Crystal, Symmetry, Functional, Volume per atom [Å^3/atom]
orthorhombic TiSi, Cmmm, GGA-PBE, 14.6